Simulation summary

BLYP gives the PtRhW (110) surface in Imm2 (slab thickness = 8.9 Å) a density of states within about 0.2 eV of the Fermi level of 0.896 states/eV per atom. HSE06 hybrid DFT predicts that a neutral As vacancy (site 3 of 3) in Ga7As6Sb in I-4m2 (28-atom cell, from the pure elements) (remark: doubtful: it includes the strain energy of another functional's geometry) has a defect formation energy of 3.34 eV. r2SCAN meta-GGA gives a neutral In vacancy in Ti3In in Fm-3m (32-atom cell) (remark: doubtful) a density of states within about 0.4 eV of the Fermi level of 0.875 states/eV per atom, a spin polarisation near the Fermi level of 0.96 %, a net spin moment of the cell of 14.38 μB and a largest spin moment on one atom of 1.620 μB. HISS predicts that the Cu8Au2Si (100) surface in C2/m (slab thickness = 19.0 Å) (remark: doubtful: it includes the strain energy of another functional's geometry) has a surface energy of 1.37 J/m². r2SCAN meta-GGA predicts that a neutral Sn vacancy in ZrPdSn in P63/mmc (36-atom cell) has a density of states within about 0.4 eV of the Fermi level of 0.488 states/eV per atom. HSE06 hybrid DFT predicts that the AlPdMg4 (100) surface in I422 (slab thickness = 10.1 Å) (remark: doubtful) has a density of states within about 0.2 eV of the Fermi level of 0.367 states/eV per atom. HSE06 hybrid DFT predicts that the ordered PbS0.25Se0.5Te0.25 (11-20) surface in R3m (slab thickness = 8.7 Å) has a calculated band gap of 1.74 eV. HSE06 hybrid DFT gives the Mn2LaSiN (100) surface in Cmcm (slab thickness = 3.8 Å) (remark: not the ground state; doubtful: it includes the strain energy of another functional's geometry) a surface energy of 1.40 J/m². GGA-PBEsol gives a film, in (100) orientation, of Co2ZrP2 (slab thickness of about 7 Å, indexed in the ordered cell, Co atoms nearest the surface replaced with Ni) a work function of 4.52 eV. r2SCAN+D3(BJ) gives the Lu2Ge2O7 (110) surface in C2/m (slab thickness = 16.1 Å) an electron affinity of 2.91 eV. GGA-PBEsol predicts that the Ir2PuSi2 (100) surface in P4/nmm (slab thickness = 4.1 Å) (remark: not the ground state) has a surface energy of 1.87 J/m². HSE06 hybrid DFT gives a neutral missing molybdenum atom (VMo) (site 4 of 4) in Mo4WTaP6 in P1 (36 atoms per supercell, pure elements as reference) (remark: doubtful: it includes the strain energy of another functional's geometry) a defect formation energy of 2.20 eV. N12 predicts that Zn5HgS6 in P3m1 has a calculated widest gap near the Fermi level of 1.304 eV and a calculated gap between filled and empty levels of 1.304 eV. r2SCAN meta-GGA predicts that PdCo5Mn4 in P4/mmm has a calculated band gap of 0.00 eV. rev-vdW-DF2 gives the Bi2Ni (110) surface in Pa-3 (slab thickness = 9.2 Å) (remark: doubtful: it includes the strain energy of another functional's geometry) a surface energy of 0.67 J/m². MACE-MPA-0 (machine-learned potential) gives Mo2Ta2W5 in Immm a transverse speed of sound in a polycrystal of 2.823 km/s and an elastic Debye temperature of 370.9 K. PET-OMAD-S+D3(BJ) (machine-learned potential) gives ordered Cd0.8Hg0.2Te0.1S0.3Se0.6 in Pm an energy of formation of -0.43 eV per atom. HSE06 hybrid DFT gives SnCd2SeS3 in P1 a density of 4.563 g/cm³, a mean distance to the nearest neighbour of 2.467 Å, a lattice constant a of 5.669 Å, a lattice constant b of 5.722 Å, a lattice constant c of 7.011 Å and a mean distance from Se to its 3 nearest neighbours of 2.620 Å. r2SCAN meta-GGA gives the ordered Mg2RhSn0.5Ge0.5 (11-20) surface in P-6m2 (slab thickness = 4.4 Å) a density of states within about 0.2 eV of the Fermi level of 0.726 states/eV per atom. DFT-LDA predicts that a neutral Bi vacancy in a sheet of ZnBi2F12 (30-atom cell) (remark: doubtful) has an ionization potential of 10.07 eV. HSE06 hybrid DFT gives a neutral zinc self-interstitial (Zn_i) in ordered Cd0.625Zn0.375Se in Cm (simulation box of 32 atoms) a calculated widest gap near the Fermi level of 0.626 eV and a calculated gap between filled and empty levels of 0.626 eV. PET-MAD-S 1.6 (machine-learned potential) gives Cd3Au7 in C2/m an energy of formation of -0.15 eV per atom. r2SCAN meta-GGA gives ordered SnS0.25Se0.5Te0.25 in P4/mmm a lattice constant a of 4.304 Å, a lattice constant c of 12.09 Å, a density of 5.877 g/cm³, a mean distance to the nearest neighbour of 2.954 Å and a mean distance from Sn to its 6 nearest neighbours of 3.037 Å. MGGAC gives a neutral missing nitrogen atom (VN) (site 2 of 3) in anti-B-sesquioxide-type Mg3N2 (simulation box of 45 atoms) a net spin moment of the cell of 1.006 μB and a largest spin moment on one atom of 0.062 μB.